formation of Al(CH3)2* and CH3* from Al(CH3)3* on the (321) facet of Mo already carrying 7.2 CH3* per nm², 1.11 nm² cell by harmonic transition-state theory on optB88-vdW//rev-vdW-DF2 (remark: the same calculation in rev-vdW-DF2 missed its lab check on clean surfaces' barriers; the saddle has no imaginary mode on a rigid slab; the layer rearranges into a higher form than its reference, and a lower one may exist; the search may have missed a lower arrangement of the layer; may be too fast, as any rise to the separated fragments isn't counted) → log10 of the reaction probability per collision from the gas (300 °C, if the layer doesn't block it) -10.1